Computed values

formula & space group & case & functional & formation energy [eV atom⁻¹] \\
\hline
LaO4I & Cc & - & r2SCAN+D4 & -1.87 \\
AuNa3N4 & P-3m1 & - & r2SCAN & -0.11 \\
Mg2Cd2Ta2O9 & P-3c1 & - & r2SCAN & -2.63 \\
TiCu3NaSe4 & P-43m & - & r2SCAN+rVV10 & -0.77 \\
RaCl2O4 & C2/m & - & r2SCAN & -0.87 \\
Be2ThCaSi2 & Pmma & non-spin-polarized & r2SCAN & -0.51 \\
SnCd3Na2As4 & Cm & - & r2SCAN+rVV10 & -0.34 \\
Hg3TiLi2 & P4/mmm & - & r2SCAN & -0.26 \\